Zr2HIBr5 in Amm2, wavelength: 633, thickness: 10 | r2SCAN, from the optical spectrum | Drude plasma energy ħω_p 1.85 eV
Ta2Si2CN4 in P-3m1, wavelength: 633, thickness: 10 | r2SCAN, from the optical spectrum | Drude plasma energy ħω_p 4.21 eV
LiPdGaGe in Pbam, wavelength: 800, thickness: 10 | r2SCAN, from the optical spectrum | Drude plasma energy ħω_p 2.85 eV
BaSrTl6 in P4/mmm | r2SCAN, from the optical spectrum | Drude plasma energy ħω_p 6.24 eV
ZrHCl in R-3m | r2SCAN+rVV10, from the optical spectrum | Drude plasma energy ħω_p 3.39 eV
Sc3CSb in Pm-3m | r2SCAN, from the optical spectrum | Drude plasma energy ħω_p 4.10 eV
TaNiP in Pnma | r2SCAN, from the optical spectrum | Drude plasma energy ħω_p 2.41 eV
BaSrCu4As4 in P4mm | r2SCAN, from the optical spectrum | Drude plasma energy ħω_p 4.43 eV
Y3H4O2 in I4/mmm, wavelength: 633, thickness: 10 | PBE, from the optical spectrum | Drude plasma energy ħω_p 2.52 eV
Hg9Se in R-3m | r2SCAN+rVV10, from the optical spectrum | Drude plasma energy ħω_p 5.26 eV
LiLu2Ir in Fm-3m | r2SCAN, from the optical spectrum | Drude plasma energy ħω_p 4.37 eV
SnSb in P-3m1 | r2SCAN+rVV10, from the optical spectrum | Drude plasma energy ħω_p 5.35 eV